formula; case; functional; remark; result
the aqueous equilibrium [MoO3(OH)]⁻ + C4H6O6 ⇌ [MoO2(C4H4O6)(OH)(H2O)]⁻; ligand, in any protonation state: L-tartrate; r2SCAN-D4/SMD//B3LYP-D4 with 12 explicit outer waters; not checked against measurements, and ωB97M-V/SMD's mean absolute error on binding constants is 1.8 log units; log K at 25 °C 1.1
aqueous equilibrium [GeCl3(OH)2]⁻ + Cl⁻ + H⁺ ⇌ [GeCl4(OH)(H2O)]⁻; -; r2SCAN-D4/SMD//B3LYP-D4 with 12 explicit outer waters; not checked against measurements, and ωB97M-V/SMD's mean absolute error on binding constants is 1.8 log units; log K at 25 °C -5.4
ligand exchange between [TaO(OH)4(H2O)]⁻ and H4SiO4 yielding [TaO(H3SiO4)(OH)3(H2O)]⁻ and H2O in aqueous solution; ligand, in any protonation state: silicate; ωB97M-V/SMD//B3LYP-D4 with 12 explicit outer waters; not checked against measurements, and ωB97M-V/SMD's mean absolute error on binding constants is 1.8 log units; "log K at 25 °C 3.9; standard reaction Gibbs energy at 25 °C -22.1 kJ/mol"
the aqueous equilibrium [WO3(OH)]⁻ + C6H6O2 ⇌ [WO2(C6H4O2)(OH)(H2O)]⁻; ligand, in any protonation state: catecholate; PBE0-D3(BJ)/SMD//B3LYP-D4 with no outer waters; not checked against measurements, and ωB97M-V/SMD's mean absolute error on binding constants is 8.1 log units; log K at 25 °C 3.0
aqueous-phase ligand exchange between [SnF2(OH)2(H2O)2] and HF yielding [SnF3(OH)(H2O)2] + H2O; -; PBE0-D3(BJ)/SMD//B3LYP-D4 with 12 explicit outer waters; not checked against measurements, and ωB97M-V/SMD's mean absolute error on binding constants is 1.8 log units; log K at 25 °C 3.4
ligand exchange between [CrO3(OH)]⁻ and H2O2 yielding [CrO2(O2)(OH)]⁻ and H2O in aqueous solution; ligand, in any protonation state: peroxide; DLPNO-CCSD(T)/CBS//B3LYP-D4 plus ωB97M-V/SMD solvation with no outer waters; "not checked against measurements, and ωB97M-V/SMD's mean absolute error on binding constants is 8.1 log units; a large T1 diagnostic"; log K at 25 °C 2.9
aqueous-phase complexation reaction WO2(OH)2(H2O)2 + C6H5NO2 ⇌ WO2(C6H4NO2)(OH)(H2O) + 2 H2O; ligand, in any protonation state: picolinate; ωB97M-V/SMD//B3LYP-D4 with 12 explicit outer waters plus a DLPNO-CCSD(T) correction found without them; not checked against measurements, and ωB97M-V/SMD's mean absolute error on binding constants is 1.8 log units; log K at 25 °C 3.5
aqueous-phase ligand exchange between [Ru(HO2)(OH)3(H2O)2] and H2O2 yielding [Ru(HO2)2(OH)2(H2O)2] + H2O; ligand, in any protonation state: peroxide; ωB97M-V/C-PCM//B3LYP-D4 with no outer waters; not checked against measurements, and ωB97M-V/SMD's mean absolute error on binding constants is 8.1 log units; log K at 25 °C 3.2
the aqueous equilibrium [WO3(OH)]⁻ + H3PO4 + H2O ⇌ [WO2(HPO4)(OH)(H2O)2]⁻; ligand, in any protonation state: phosphate; ωB97M-V/C-PCM//B3LYP-D4 with no outer waters; not checked against measurements, and ωB97M-V/SMD's mean absolute error on binding constants is 8.1 log units; log K at 25 °C 5.6
aqueous equilibrium [SiO2(C2H3O2)(OH)]²⁻ + C2H4O2 + H2O ⇌ [Si(C2H3O2)2(OH)4]²⁻; ligand, in any protonation state: acetate; ωB97M-V/C-PCM//B3LYP-D4 with no outer waters; not checked against measurements, and ωB97M-V/SMD's mean absolute error on binding constants is 8.1 log units; log K at 25 °C 7.3
addition of neutral C2H5NO2 to [Sb(OH)3] yielding [Sb(C2H4NO2)(OH)2(H2O)] in aqueous medium; ligand, in any protonation state: glycinate; PBE0-D3(BJ)/SMD//B3LYP-D4 with 12 explicit outer waters; "not checked against measurements, and ωB97M-V/SMD's mean absolute error on binding constants is 1.8 log units; a species may have a lower form"; log K at 25 °C -5.0
ligand exchange between [WO2F2(OH)(H2O)]⁻ and HF yielding [WO2F3(H2O)]⁻ and H2O in aqueous solution; -; PBE0-D3(BJ)/SMD//B3LYP-D4 with 12 explicit outer waters; not checked against measurements, and ωB97M-V/SMD's mean absolute error on binding constants is 1.8 log units; log K at 25 °C 1.4
aqueous-phase complexation reaction TaO(OH)3(H2O)2 + C6H5NO2 ⇌ TaO(C6H4NO2)(OH)2(H2O) + 2 H2O; ligand, in any protonation state: picolinate; PBE0-D3(BJ)/SMD//B3LYP-D4 with 12 explicit outer waters; not checked against measurements, and ωB97M-V/SMD's mean absolute error on binding constants is 1.8 log units; log K at 25 °C 6.6
the aqueous equilibrium [WOF(OH)2(H2O)2] + HF ⇌ [WOF2(OH)(H2O)2] + H2O; -; PBE0-D3(BJ)/SMD//B3LYP-D4 with 12 explicit outer waters; not checked against measurements, and ωB97M-V/SMD's mean absolute error on binding constants is 1.8 log units; log K at 25 °C 0.3
the aqueous equilibrium [MoO3F(H2O)]⁻ + HF ⇌ [MoO2F2(OH)]⁻ + H2O; -; PBE0-D3(BJ)/SMD//B3LYP-D4 with no outer waters; not checked against measurements, and ωB97M-V/SMD's mean absolute error on binding constants is 8.1 log units; log K at 25 °C 5.1
aqueous-phase complexation reaction Zr(OH)4(H2O)2 + C2H6O2 ⇌ Zr(C2H5O2)(OH)3(H2O) + 2 H2O; ligand, in any protonation state: ethylene glycol; ωB97M-V/SMD//B3LYP-D4 with no outer waters; not checked against measurements, and ωB97M-V/SMD's mean absolute error on binding constants is 8.1 log units; "log K at 25 °C 1.1; standard reaction Gibbs energy at 25 °C -6.4 kJ/mol"